GaAl3PAs3 in Amm2, No. 38, -1.5% biaxial strain in the (001) plane
functional: r2SCAN
first-shell As bond distance (max.): 2.452 Å
εzz (z normal to the (001) plane): 1.387 %

Zn5Tl2S8 in I-4m2, No. 119, on the lattice of Zn5In2S8
functional: HSE06
calculated VBM–CBM gap: 1.77 eV

TaMo2N3 in R32, No. 155
functional: OFR2
density of states within about 0.4 eV of the Fermi energy: 0.510 states/eV per atom
E_mix (ref. MoN and TaN, both P-6m2): -0.862 meV/atom

InGa4AlAs6 in P3m1, No. 156
functional: PET-MAD-S 1.6 (machine-learned potential)
volume per atom: 23.8 Å³ per atom

SrIn2I4 in C2/m, -0.8% biaxial strain in the (010) plane
functional: r2SCAN+rVV10
a-axis length: 15.12 Å
b-axis length: 4.769 Å
c: 10.27 Å
crystallographic density Dx: 4.729 g/cm³
average distance from each atom to its closest neighbor: 3.228 Å
minimum distance from I to its nearest neighbors: 3.221 Å

RuPt2AgAl2 in P-4m2
functional: PET-MAD-S 1.6 (machine-learned potential)
elastic constant C44: 34.22 GPa
Voigt-Reuss-Hill Poisson ratio ν_VRH: 0.421
isotropic aggregate VP: 4.161 km s⁻¹
polycrystalline transverse sound velocity: 1.533 km s⁻¹
θD from elastic constants: 198.7 K

RbKPb2S3 in Cm
functional: LDA
Voigt–Reuss–Hill shear modulus: 10.78 GPa
Hill Young's modulus EH: 26.06 GPa
maximum zone-centre phonon frequency ω_max of the modelled cell: 274.9 cm-1
Voigt-Reuss-Hill Poisson ratio ν_VRH: 0.208
isotropic aggregate VP: 2.382 km s⁻¹
polycrystalline transverse sound velocity: 1.445 km s⁻¹

ScBi3S6 in R-3, No. 148
functional: SevenNet-l3i5 (machine-learned potential)
elastic constant C44: 16.13 GPa
Voigt-Reuss-Hill Poisson ratio ν_VRH: 0.371
isotropic aggregate VP: 3.464 km s⁻¹
polycrystalline transverse sound velocity: 1.569 km s⁻¹
θD from elastic constants: 176.2 K

AuB3 in P-6m2
functional: HSE06
volume per atom: 9.3 Å³ per atom

La3ScO in Pm-3m, No. 221
functional: r2SCAN
density of states within about 0.4 eV of the Fermi energy: 0.945 states/eV per atom

CsCdAs in C2/m
functional: r2SCAN+D3(BJ)
average electron effective mass: 0.21 m₀

MgPd3Cu2 in P-3m1, No. 164
functional: HSEsol
calculated VBM–CBM gap: 0.00 eV

BiSbO4 in Cm, No. 8
functional: LDA
remark: doubtful
hole effective mass mh* harmonically averaged over directions: 1.250 m₀

InAl2As3 in Imm2, No. 44, at 4 GPa
functional: LDA
volume per atom: 22.9 Å³ per atom

CdZn3S3Te in P3m1, No. 156, at 2 GPa
functional: Stillinger-Weber (force field)
remark: without LO-TO splitting
top zone-centre optical mode: 454 cm-1

CaAlSnH in P3m1, No. 156
functional: r2SCAN
average electron effective mass: 0.29 m₀